Within PBEsol, rhombohedral In₅NAs₃Sb [R3m, #160] is found to have a cell volume per atom of 26.6 A^3/atom.